{"compound": "Cu6TaNbTe8", "space_group": "F-43m, no. 216", "method": "DFT (r2SCAN)", "mean atomic volume [Å^3/atom]": 26}
{"compound": "PdSeS", "space_group": "P212121, no. 19", "method": "vdW-DF3-opt2", "mean atomic volume [Å^3/atom]": 20}
{"compound": "Mo8O15N", "space_group": "P1, no. 1", "system": "wavelength: 555, thickness: 200", "method": "DFT-PBEsol", "b*": 0.0, "C*_ab": 10, "total solar absorptance of a smooth, flat surface [%]": 59, "light transmittance τ_v of a layer of thickness 200 nm under daylight illumination [%]": 1, "energy width of the hyperbolic regime [eV]": 0.00, "reflectance difference between polarizations at 555 nm [points]": 14}
{"compound": "TiCo6Ga5", "space_group": "Cmmm, no. 65", "method": "DFT (r2SCAN)", "elastic shear modulus [GPa]": 95, "E-modulus [GPa]": 243}
{"compound": "Ge3SiO4Se4", "space_group": "P-4", "method": "DFT (r2SCAN)", "mean atomic volume [Å^3/atom]": 21}
{"compound": "Mg2AgB3", "space_group": "Cmcm, no. 63", "method": "DFT (r2SCAN)", "mean atomic volume [Å^3/atom]": 12}
{"compound": "LiCuAs3P", "space_group": "P21, no. 4", "method": "r²SCAN+rVV10", "bulk elastic modulus [GPa]": 62}
{"compound": "wurtzite GaAs", "space_group": "P63mc", "system": "temperature: 300, bands: hse06, carriers: electrons, doping: 18", "method": "perturbation theory (r²SCAN)", "clamped-ion permittivity ε_∞ used for AMSET transport calculations": 11.1}
{"compound": "Be6SiO8", "space_group": "I-42m, no. 121", "method": "r²SCAN, Reuss's bound at 300 K", "r2SCAN-calculated K_Reuss at room temperature [GPa]": 185.4}
{"compound": "TiV2O3(10-10) slab", "space_group": "P-3m1, no. 164", "method": "DFT (r2SCAN)", "work function [eV]": 3.6}
{"compound": "Cd2(CN2)S", "space_group": "P-4m2", "method": "hybrid DFT (HSE06)", "ΔE_f [eV/atom]": -0.2}
{"compound": "Cs2HgGeTe4", "space_group": "Fddd, no. 70", "method": "r²SCAN+rVV10", "energy relative to the most stable decomposition products [meV atom⁻¹]": 1}
{"compound": "Si6AsH3", "space_group": "Cmc21, no. 36", "method": "HSEsol", "mean atomic volume [Å^3/atom]": 17}
{"compound": "AlSiS3", "space_group": "R-3", "method": "hybrid DFT (HSE06)", "calculated E_g (direct) [eV]": 3.45}
{"compound": "Be4SiP4", "space_group": "P-43m, no. 215", "method": "DFT (r2SCAN)", "calculated energy gap [eV]": 0.0}
{"compound": "Ba4Re6O19(110) slab", "space_group": "I23, no. 197", "method": "DFT (r2SCAN)", "surface formation energy [J m⁻²]": 1.0}